DFT results

r²SCAN gives LaHfNbO6 [P-31c] (temperature: 300 K) a frequency below which heat is carried (50%) of 51 cm-1 and a frequency below which heat is carried (90%) of 181 cm-1.

r²SCAN gives KFe2S3 [Cmcm] (temperature: 300 K) a frequency below which heat is carried (50%) of 75 cm-1 and a frequency below which heat is carried (90%) of 197 cm-1.

r²SCAN gives LaEr3S6 [P2_1/m] (temperature: 600 K) a frequency below which heat is carried (50%) of 42 cm-1 and a frequency below which heat is carried (90%) of 103 cm-1.

r2SCAN+rVV10 gives AgAl5Se8 [P-42m] (temperature: 600 K) a frequency below which heat is carried (50%) of 53 cm-1 and a frequency below which heat is carried (90%) of 121 cm-1.

r²SCAN gives BaCaAl4O8 [Imm2] (temperature: 300 K) a frequency below which heat is carried (50%) of 70 cm-1 and a frequency below which heat is carried (90%) of 391 cm-1.

r2SCAN+rVV10 predicts that Cu2HgSnTe2Se2 [C2] (at 300 K) has a frequency below which heat is carried (50%) of 21 cm-1 and a frequency below which heat is carried (90%) of 76 cm-1.

r2SCAN+rVV10 gives BiCdO2Cl [P21/m] (at 300 K) a frequency below which heat is carried (50%) of 39 cm-1 and a frequency below which heat is carried (90%) of 322 cm-1.

r²SCAN gives Cd4Be3Si3O12S [P-43n] (temperature: 600 K) a frequency below which heat is carried (50%) of 48 cm-1 and a frequency below which heat is carried (90%) of 153 cm-1.

r²SCAN predicts that β-ZnB4O7 (temperature: 300 K) has a frequency below which heat is carried (50%) of 103 cm-1 and a frequency below which heat is carried (90%) of 322 cm-1.

r2SCAN+rVV10 gives FeNbTe3 [P21/m] (at 600 K) a frequency below which heat is carried (50%) of 38 cm-1 and a frequency below which heat is carried (90%) of 78 cm-1.

r²SCAN gives SrSc2Si3O10 [P21/m] (at 300 K) a frequency below which heat is carried (50%) of 69 cm-1 and a frequency below which heat is carried (90%) of 233 cm-1.

r²SCAN predicts that Ru2Si [Pnma] (at 600 K) has a frequency below which heat is carried (50%) of 79 cm-1 and a frequency below which heat is carried (90%) of 186 cm-1.

r²SCAN predicts that Ba2ScIrO6 [Fm-3m] (temperature: 600 K) has a frequency below which heat is carried (50%) of 73 cm-1 and a frequency below which heat is carried (90%) of 214 cm-1.

r²SCAN predicts that calcio-olivine (Ca2SiO4) (temperature: 300 K) has a frequency below which heat is carried (50%) of 83 cm-1 and a frequency below which heat is carried (90%) of 192 cm-1.

r2SCAN+rVV10 predicts that YCuTe2 [P3m1] (temperature: 300 K) has a frequency below which heat is carried (50%) of 37 cm-1 and a frequency below which heat is carried (90%) of 73 cm-1.

r2SCAN+rVV10 predicts that CsRbCa2Bi2 [P4mm] (temperature: 300 K) has a frequency below which heat is carried (50%) of 31 cm-1 and a frequency below which heat is carried (90%) of 169 cm-1.